Crystal  Functional  Shortest bond from adsorbate C to surface Ru [Å]  Longest C-C bond length within the adsorbate [Å]
CCHCCHCHCC on the (0001) surface of ruthenium  rev-vdW-DF2  1.99  1.46